formula; symmetry; theory; magnetic moment per atom [μB per atom]
SnYbAs; #129; DFT (PBEsol); 0.00